| Formula | Functional | Remark | Substitution energy (I taken from gaseous HI minus ½ H2, Ru returned to solid Ru) [eV] | Segregation energy (from the like site 3.9 Å deep, negative if this site is favored) [eV] |
|---|---|---|---|---|
| I in place of one Ru atom 2.3 Å below the stepped Ru(10-15) surface | r2SCAN+rVV10 on rescaled rev-vdW-DF2 geometries | the same calculation in rev-vdW-DF2 missed its lab check on pure metals; metastable, as a structure with a displaced host atom lies over 1 eV lower | 3.53 | -0.28 |